First-principles data

According to DFT (PBEsol), MgTiCuZn in F-43m has a lowest optical phonon at the zone centre (negative if imaginary) of 128.5 cm⁻¹, an electron-phonon coupling constant λ of 0.283 and an electrons' mean free path at 300 K of 6.547 nm.